single HF molecule on pristine free-standing 2D SiO$_2$ (hexagonal bilayer), at the maximum of the minimum-energy path through the sheet / r2SCAN+rVV10 / Δr_O, mean in-plane displacement of the nearest O atoms away from the guest: -0.13 Å / Δr_Si, mean in-plane displacement of the nearest Si atoms away from the guest: 0.01 Å